Simulation summary

Crystal  Case  Method  Remark  Relaxation volume (charge 0) [Å³]  Slope of the formation energy with tensile biaxial strain in the (001) plane (charge 0, minimum over orientations) [meV/%]  Slope of the formation energy with tensile biaxial strain in the (001) plane (charge 0, maximum over orientations) [meV/%]  Slope of the formation energy with tensile strain under uniaxial stress along [110] (charge 0, minimum over orientations) [meV/%]  Slope of the formation energy with tensile strain under uniaxial stress along [110] (charge 0, maximum over orientations) [meV/%]
C-type Sc₂O₃  F_O-N_O pair, charge-state-specific ground-state geometry  DD-r2SCAN  not checked against measurements  3.3  -47  -40  -33  -3